Simulation summary

NbSi2C3 (P3m1), neutral vacant Si site (site 1 of 2), 24-atom cell by PBEsol → average outward breathing displacement of the defect's nearest neighbours 0.227 Å, largest displacement of a host atom 0.251 Å
InGa3Al2N6 (P3m1), neutral N vacancy (site 4 of 6), 36-atom cell by PBEsol → average outward breathing displacement of the defect's nearest neighbours -0.013 Å, largest displacement of a host atom 0.292 Å
Ti4CN3 (Pm-3m), neutral vacant Ti site (next to 6 N), 32-atom cell by PBEsol → average outward breathing displacement of the defect's nearest neighbours 0.056 Å, largest displacement of a host atom 0.056 Å
cadmium silicon arsenide (R3m), neutral vacant Si site, 28-atom cell by PBEsol → average outward breathing displacement of the defect's nearest neighbours -0.470 Å, largest displacement of a host atom 2.048 Å
IrAgSi2 (Pmn21), neutral Ir vacancy, 32-atom cell by PBEsol → average outward breathing displacement of the defect's nearest neighbours -0.046 Å, largest displacement of a host atom 0.320 Å
bismuth oxyselenide (I4/mmm), neutral vacant Se site, 25-atom cell by PBE → average outward breathing displacement of the defect's nearest neighbours 0.012 Å, largest displacement of a host atom 0.048 Å
ZrNbCN (P4/mmm), neutral vacant C site, under +3.6% of biaxial strain in the (001) plane (on the ordered crystal's own axes), 32-atom cell by PBEsol → average outward breathing displacement of the defect's nearest neighbours 0.133 Å, largest displacement of a host atom 0.186 Å
Ga3AlAs2Sb2 (Pmm2), neutral Ga vacancy (site 2 of 3), 32-atom cell by PBE → average outward breathing displacement of the defect's nearest neighbours -0.285 Å, largest displacement of a host atom 0.475 Å
GaAlSb2 (R3m), neutral Sb-on-Ga antisite, 28-atom cell by LDA → average outward breathing displacement of the defect's nearest neighbours 0.279 Å, largest displacement of a host atom 0.302 Å
HgZnSSe (P3m1), neutral Zn on the Hg site (site 4 of 4), 48-atom cell by PBE → average outward breathing displacement of the defect's nearest neighbours -0.184 Å, largest displacement of a host atom 0.210 Å
Ti8Si7Ge (P2/m), neutral vacant Ti site (site 2 of 4), 32-atom cell by r2SCAN → average outward breathing displacement of the defect's nearest neighbours -0.046 Å, largest displacement of a host atom 0.095 Å
Na2NiO2 (Immm), neutral Na on the Ni site, 35-atom cell by r2SCAN → average outward breathing displacement of the defect's nearest neighbours 0.266 Å, largest displacement of a host atom 0.281 Å